According to r²SCAN, TaNbO4(100) (I41/a) has a γ_surf of 1.06 J m⁻².